Simulation summary

sapphire (aluminium oxide), carbon atom occupying an aluminum lattice site, charge state +1, off-center C, phonon-carrier scattering neglected, directionally averaged by HSE06 (partly with r²SCAN force constants) + T-matrix and Boltzmann transport (remark: the same calculation in r2SCAN missed its lab check on dopants that give free carriers; the defect's scattering is probably a little low) -> lattice thermal conductivity at 300 K (1e17 defects/cm³) 37.3 W/(m K), lattice thermal conductivity at 300 K (1e18 defects/cm³) 37.2 W/(m K), lattice thermal conductivity at 300 K (1e19 defects/cm³) 36.0 W/(m K), lattice thermal conductivity at 300 K (1e20 defects/cm³) 28.9 W/(m K), lattice thermal conductivity at 300 K (1e21 defects/cm³) 15.4 W/(m K)
4H-SiC (space group P63mc), Te on C's site, 4H polytype, quasi-cubic (k) C site, neutral, 1e20 defects/cm³, averaged over directions by PBEsol (partly with r²SCAN force constants) + T-matrix and Boltzmann transport (remark: the same calculation in r2SCAN missed its lab check; from a small supercell, whose images affect the defect strongly) -> lattice thermal conductivity at 300 K (free paths limited by boundaries to 20 nm) 23.2 W/(m K), lattice thermal conductivity at 300 K (free paths limited by boundaries to 100 nm) 46.2 W/(m K), lattice thermal conductivity at 300 K (free paths limited by boundaries to 1000 nm) 70.0 W/(m K)
carbon (C) (space group Fd-3m, cubic), nickel interstitial, neutral charge state, defect density 1×10²⁰ cm⁻³ by HSE06 (partly with r²SCAN force constants) + T-matrix and Boltzmann transport (remark: the same calculation in r2SCAN missed its lab check; from a small supercell, whose images affect the defect strongly; rough, as an atom is too loosely held to be harmonic) -> lattice thermal conductivity at 300 K (with only the defect's force-constant change, as if it had no mass) 482 W/(m K)
ZnInGaO4 (space group R3m), Ca on Ga's site, ordered model, charge -1, no free-carrier scattering, 1e20 defects/cm³ by PBEsol (partly with r²SCAN force constants) + T-matrix and Boltzmann transport (remark: the same calculation in r2SCAN missed its lab check on dopants that give free carriers; the defect's scattering is probably a little low; the real, disordered material conducts heat much less well) -> lattice thermal conductivity at 300 K (perpendicular to c) 22.7 W/(m K), lattice thermal conductivity at 300 K (along c) 17.2 W/(m K)
zinc-blende gallium(III) phosphide (space group F-43m, cubic), nitrogen atom occupying a phosphorus lattice site, charge state q = 0 by HSE06 (partly with r²SCAN force constants) + T-matrix and Boltzmann transport (remark: the same calculation in r2SCAN missed its lab check) -> lattice thermal conductivity at 300 K (1e17 defects/cm³) 114 W/(m K), lattice thermal conductivity at 300 K (1e18 defects/cm³) 113 W/(m K), lattice thermal conductivity at 300 K (1e19 defects/cm³) 109 W/(m K), lattice thermal conductivity at 300 K (1e20 defects/cm³) 84.7 W/(m K), lattice thermal conductivity at 300 K (1e21 defects/cm³) 41.7 W/(m K)
beta-Ga2O3 (space group C2/m), Na on Ga's site, octahedral Ga site, charge -2, no free-carrier scattering, 1e20 defects/cm³, averaged over directions by r²SCAN + T-matrix and Boltzmann transport (remark: this method missed its lab check on dopants that give free carriers; the defect's scattering is probably a little low) -> lattice thermal conductivity at 300 K (with only the defect's force-constant change) 16.0 W/(m K)
wurtzite AlN (space group P63mc), P on Al's site, charge -2, P relaxed off the site, no free-carrier scattering, 1e20 defects/cm³, averaged over directions by r²SCAN + T-matrix and Boltzmann transport (remark: this method missed its lab check on dopants that give free carriers) -> lattice thermal conductivity at 300 K (with only the defect's mass change) 339 W/(m K)
bixbyite indium sesquioxide, gallium atom occupying an indium lattice site, indium site of S6 point symmetry, charge q = +2, scattering from mobile carriers omitted by PBEsol (partly with r²SCAN force constants) + T-matrix and Boltzmann transport (remark: the same calculation in r2SCAN missed its lab check on dopants that give free carriers; the defect's scattering is probably a little low; rough, as it's largely extrapolated to long waves; rough, as an atom is too loosely held to be harmonic) -> lattice thermal conductivity at 300 K (1e21 defects/cm³) 4.49 W/(m K)
hexagonal gallium(III) nitride, arsenic atom occupying a gallium lattice site, isotropic average, with 1e20 neutral defects per cm³ by HSE06 (partly with r²SCAN force constants) + T-matrix and Boltzmann transport (remark: the same calculation in r2SCAN missed its lab check) -> lattice thermal conductivity at 300 K (with only the defect's mass change) 236 W/(m K), lattice thermal conductivity at 300 K (with only the defect's force-constant change) 119 W/(m K)